Simulation summary

Within r2SCAN, Mg6AuGa2 (Immm) is found to have an unscreened Drude plasma frequency ħω_p of 4.67 eV, a lowest of the three principal unscreened plasma energies of 4.33 eV, an energy of the lowest-lying plasmon of 10.76 eV, a Q_LSP (−ε′/ε″) at 633 nm of 1.4, a total solar absorptance of an opaque surface of 29 % and a light transmittance τ_v of a 10 nm layer of 42 %.

Within r2SCAN, tetragonal MgAu4Al3 (#139) is found to have a ρλ figure of merit along the worst transport axis of 11.7 ×10⁻¹⁶ Ω m².

orthorhombic VFe2Pd6 (#69) was studied in r2SCAN, where its μ_V equals -1.79 μB and its μ_Fe equals 3.36 μB.

Within r2SCAN+rVV10, monoclinic RbTlS3 (#4) is found to have a formation enthalpy of -0.6 eV per atom.

monoclinic Cu2MnSnTeSe3 (#8) was studied in r2SCAN+rVV10, where its DOS effective mass m_d* of the conduction band equals 0.098 mₑ, its N_c at room temperature equals 7.6e+17 per cm³, its E(next same-spin CB) − E(lowest CB) equals 1.13 eV, its effective mass of holes equals 0.85 mₑ, its m_h* (DOS) equals 1.4 mₑ and its effective density of states at the valence band edge at room temperature equals 4e+19 per cm³.

orthorhombic TlMnCl3 (#62) was studied in r2SCAN+U+rVV10, where its elastic modulus c44 equals 14.7 GPa, its elastic modulus c55 equals 12.5 GPa and its elastic modulus c66 equals 20.1 GPa.

Within r2SCAN, Fe14CoGa (Cmmm) is found to have an average partial charge on iron by Bader partitioning of 0.03 e, an average partial charge on cobalt by Bader partitioning of -0.24 e and an average partial charge on gallium by Bader partitioning of -0.14 e.

Within HSE06, RbCeBr5 (C2/c) is found to have a theoretical energy band gap of 2.3 eV.